a free-standing (100) film of 6 cation layers cut from polar orthorhombic (Pca21) HfO2, polar axis c, 1×2 cell, bare, doped with 2 Y for Hf and 1 O vacancy per 51 Å² cell, dopants in the middle layers by LDA on r2SCAN+rVV10 geometries (remark: not checked against measurements; the doped film is only metastable) → solution energy relative to bixbyite Y$_{2}$O$_{3}$ and monoclinic HfO$_{2}$ 0.562 eV per Y, doping-induced change in vacuum-level offset (absolute value) 0.38 eV